Simulation summary

Compound & Symmetry & Case & Functional & Remark & E_surf [J/m^2] \\
\hline
Co2Al5 & No. 166 & (11-20) face, 5.5 Å film & MACE-MPA-0 (machine-learned potential) & - & 1.37 \\
YbCuSb2 & P4/nmm & (101) surface, 11.7 Å film & hybrid DFT (HSE06) & doubtful: it includes the strain energy of another functional's geometry & 0.58 \\
Cs2MnBr6 & No. 225 & (110) face, 11.2 Å film & MACE-MPA-0 (machine-learned potential) & - & 0.09 \\
Pd2Te2SeS & No. 4 & (100) face, 6.1 Å film & DFT (r2SCAN) & doubtful: it includes the strain energy of another functional's geometry & 0.19 \\
hexagonal YH3O3 & - & (0001) face, 8.7 Å film & SCAN & doubtful: it includes the strain energy of another functional's geometry & 0.78 \\
BaS3 & No. 41 & (100) face, 3.4 Å film & DFT (LDA) & doubtful: it includes the strain energy of another functional's geometry & 0.40 \\
Au2Zn2In & No. 127 & (100) face, 3.9 Å film & rev-vdW-DF2 & doubtful: it includes the strain energy of another functional's geometry & 0.96 \\
NaMnSi2O6 & No. 15 & (110) face, 12.6 Å film & HISS & doubtful: it includes the strain energy of another functional's geometry & 0.80 \\
RhPdZnGa & No. 99 & (110) face, 8.6 Å film & DFT-PBEsol & - & 1.46 \\
SrIr2In2 & No. 129 & (100) face, 6.7 Å film & DFT-PBEsol & - & 1.11 \\
Nb4W3Mo4 & C2/m & (110) surface, 13.3 Å film & DFT-PBEsol & - & 3.19 \\
NbCoP & P-62m & (10-10) surface, 20.8 Å film & HISS & doubtful: it includes the strain energy of another functional's geometry & 3.05 \\
MgCd2Hg2Te5 & No. 44 & (100) face, 9.2 Å film & vdW-DF-C09 & doubtful: it includes the strain energy of another functional's geometry & 0.37 \\
TaRuFeAl & No. 216 & (110) face, 17.0 Å film & rMS-RPBEl & doubtful: it includes the strain energy of another functional's geometry & 2.99 \\
Sc3Ru2Ir & No. 164 & (10-10) face, 11.7 Å film & hybrid DFT (HSE06) & doubtful: it includes the strain energy of another functional's geometry & 2.31 \\
MgIn2Se4 & No. 121 & (101) face, 15.5 Å film & DFT-PBEsol & - & 0.48 \\
Sc3HfCu2 & P4/mmm & (110) surface, 6.8 Å film & DFT (r2SCAN) & - & 1.47 \\
Ag8Cu & No. 162 & (0001) face, 13.9 Å film & HSE03 & doubtful: it includes the strain energy of another functional's geometry & 0.78 \\
PbSn4S5 & I4 & (100) surface, 4.6 Å film & DFT (r2SCAN) & - & 0.23 \\
Lu2Si2O7 & No. 14 & (010) face, 10.6 Å film & vdW-DF2 & doubtful: it includes the strain energy of another functional's geometry & 1.11 \\
YCu4 & No. 139 & (001) face, 6.7 Å film & HISS & doubtful: it includes the strain energy of another functional's geometry & 1.21 \\
VGe2 & I4/mmm & (100) surface, 4.9 Å film & DFT-PBEsol & - & 1.80 \\
AgCu5 & No. 123 & (110) face, 5.6 Å film & BEEF-vdW & doubtful: it includes the strain energy of another functional's geometry & 1.18 \\
Ga4AlPSb4 & R3m & (11-20) surface, 6.4 Å film & hybrid DFT (HSE06) & doubtful: it includes the strain energy of another functional's geometry & 0.56 \\
Hf2RhAu3 & No. 99 & (110) face, 7.4 Å film & DFT-PBEsol & - & 1.56 \\
CuGePSe & No. 160 & (11-20) face, 5.8 Å film & DFT-PBEsol & - & 0.61 \\
TiNi2 & No. 194 & (10-10) face, 4.1 Å film & MEAM (force field) & - & 2.73 \\
Ti2Mo2Rh & I4/mmm & (110) surface, 8.8 Å film & DFT-PBEsol & - & 2.62 \\
IrIn3 & No. 62 & (010) face, 12.5 Å film & DFT (r2SCAN) & doubtful: it includes the strain energy of another functional's geometry & 0.92 \\
CsO3Cl & R3m & (11-20) surface, 12.7 Å film & AM05 & - & 0.14 \\
Sc2ZrCoCu2Al3 & Amm2 & (010) surface, 5.7 Å film & TM & doubtful: it includes the strain energy of another functional's geometry & 1.89 \\
TiGaAl & No. 141 & (001) face, 18.0 Å film & hybrid DFT (HSE06) & doubtful: it includes the strain energy of another functional's geometry & 1.74 \\